DFT results

a WSe2/MoSe2/WSe2 trilayer with AbA BaB AbA stacking (stacking sequence read from the bottom up, capital letters denote anions, lattice-matched by strain) was studied in r²SCAN+rVV10 (remark: not checked against measurements), where its net electron transfer from layer 1 to the overlying layer 2 equals 0.94 ×10¹² cm⁻² and its net electron transfer from layer 2 to the overlying layer 3 equals -0.94 ×10¹² cm⁻².
Within r²SCAN+rVV10, a stack of MoS2, MoS2 and WS2 (bottom to top) in AbA BcB CbC stacking (stacking sequence read from the bottom up, capital letters denote anions, lattice-matched by strain) (remark: not checked against measurements) is found to have a net electron transfer from layer 1 to the overlying layer 2 of 1.70 ×10¹² cm⁻² and a net electron transfer from layer 2 to the overlying layer 3 of -0.88 ×10¹² cm⁻².